| Formula | Symmetry | Functional | Result |
|---|---|---|---|
| K2CuAuO4 | Amm2 | DFT-HSE06 | calculated smallest direct gap 2.767 eV |
| SrAlPd2Ga | I-4m2 | DFT-r2SCAN | volume 20 Å³ per atom |